Computed values

Q: What does r2SCAN give for tetragonal Pd2SrSi2(001) (space group #139)?
A: The surface energy is 1.14 J/m2.

Task: estimate the a dielectric-dependent hybrid+SOC result for a β-Al1.25In0.25Ga0.5O3/β-(Al0.25Ga0.75)2O3 heterostructure on β-Ga2O3(001) (remark: this method failed a lab check: barrier for holes).
Answer: hole barrier from the first layer into the second -0.248 eV

Task: estimate the r²SCAN+rVV10 result for Pm-3m CoAl(110) on P-4m2 AlGaAs2(100) [zincblende (110)] (remark: this method failed a lab check: work of separation).
Answer: work of separation 2.09 J/m²

Task: estimate the r2SCAN result for the AlAs(001)–Ru interface.
Answer: interface energy 1.34 J/m²

Q: What does r²SCAN+rVV10 give for orthorhombic CoB(210)/cubic Cu(100)?
A: The work of separation is 3.44 J/m², the shortest distance across is 2.01 Å and the contact potential is 0.822 eV.

Task: estimate the r²SCAN+rVV10 with HSE06 band edges result for I41/amd TbVO4(100) on P63/mmc GaS(0001) (remark: 4f levels left out).
Answer: valence offset (film less substrate) -2.37 eV and conduction offset (film less substrate) -0.193 eV

Q: What does r²SCAN+rVV10 with HSE06 band edges give for P-4m2 Ga2AsP(112) [zincblende (110)] on I-42d CuGaSe2(110), fit 2?
A: The valence offset (film less substrate) is 0.145 eV and the conduction offset (film less substrate) is 0.541 eV.

Task: estimate the r²SCAN+rVV10 result for orthorhombic Nb3B4(001)/cubic CsPbCl3(110).
Answer: shortest distance across 2.48 Å and interface dipole -0.459 eV

Task: estimate the r²SCAN+rVV10 result for cubic BaTe(100)/InSe(0001) [P6_3/mmc].
Answer: work of separation 0.297 J/m², shortest distance across 3.72 Å and interface dipole -0.195 eV

Q: What does r²SCAN+rVV10 give for orthorhombic Cs2P3(001)/cubic CsCl(110)?
A: The work of separation is 0.185 J/m², the shortest distance across is 3.37 Å and the interface dipole is -0.295 eV.

Q: What does r2SCAN give for Y3GaO6 (space group Cmc21)?
A: The shear modulus is 68 GPa and the Young's modulus is 178 GPa.

Task: estimate the r²SCAN+rVV10 result for rock salt-type MgO(001) covered by Pb(111).
Answer: spacing 3.27 Å

Task: estimate the r2SCAN result for InTc on amorphous Al2O3 (remark: a learned potential made the glass).
Answer: work function of the parted electrode 4.13 eV and unrelaxed work of separation 0.557 J/m²

Task: estimate the r²SCAN+rVV10 result for cubic Si(110)/orthorhombic CaZrO3(010).
Answer: work of separation 1.55 J/m², shortest distance across 1.72 Å and interface dipole 2.34 eV

Task: estimate the HSE06+SOC result for a ZnCdSe (37.5% Zn)/HgZnSe (43.75% Hg) heterostructure on InP(001).
Answer: electron barrier from the first layer into the second -0.413 eV, hole barrier from the first layer into the second -0.219 eV, computed first layer's gap 1.62 eV and computed second layer's gap 0.986 eV

Q: What does r²SCAN+rVV10 give for tetragonal Ba2HfS4(001)/triclinic Mg2V2O7(010)?
A: The work of separation is 0.747 J/m², the shortest distance across is 2.49 Å and the interface dipole is -0.826 eV.